DFT results

DD-PBE0 on HSE06 geometries run on 3C-SiC in F-43m, chromium-for-silicon substitution (CrSi), 3C, q=0, S=1, ≈T_d finished: spin population summed over all C atoms = -0.22 electrons, spin population summed over all Cr atoms = 2.10 electrons, spin population summed over all Si atoms = 0.12 electrons
DD-PBE0 on HSE06 geometries run on cubic diamond (C), substitutional oxygen impurity adjacent to a substitutional oxygen impurity (OC–OC), q = +1, S = 1/2, approximate Cs symmetry finished: spin population summed over all C atoms = 0.89 electrons, spin population summed over all O atoms = 0.11 electrons
PBEsol on HSE06 geometries run on HfO2 in Pca21, C on O's site next to a vacancy of O, charge +3, spin 1/2, on the O site with 3 Hf at a mean 2.10 Å and the O site with 4 Hf at a mean 2.18 Å, about C1 symmetry (remark: the electron may be partly the host's own) finished: spin population summed over all C atoms = 0.60 electrons, spin population summed over all Hf atoms = 0.14 electrons, spin population summed over all O atoms = 0.26 electrons
PBEsol on HSE06 geometries run on monoclinic ZrO2 in P21/c, C on O's site next to Mg on Zr's site, charge -1, spin 1/2, on the O site with 3 Zr at a mean 2.09 Å, about C1 symmetry (remark: this charge is never the stable one) finished: spin population summed over all C atoms = 0.55 electrons, spin population summed over all Mg atoms = 0.00 electrons, spin population summed over all O atoms = 0.26 electrons, spin population summed over all Zr atoms = 0.19 electrons
DFT-HSE06 run on α-quartz SiO2, carbon-for-oxygen substitution adjacent to the copper interstitial (C_O–Cu_i), q = +2, S = 1/2, approximately C1 symmetry (remark: may be spin-contaminated) finished: spin population summed over all C atoms = 1.29 electrons, spin population summed over all Cu atoms = -0.43 electrons, spin population summed over all O atoms = 0.09 electrons, spin population summed over all Si atoms = 0.04 electrons